DFT results

With BSE on r2SCAN, we obtain for (N2O4)(Br2) in P-1 a N K-edge linear dichroism of 20.091 Mb and a BSE depth of the lowest-energy N K-edge XAS peak below the CBM of 5.1 eV.
Calculations on (HF)3(NF3) in P1 with BSE on r2SCAN yield a N K-edge linear dichroism of 18.280 Mb and a BSE depth of the lowest-energy N K-edge XAS peak below the CBM of 9.4 eV.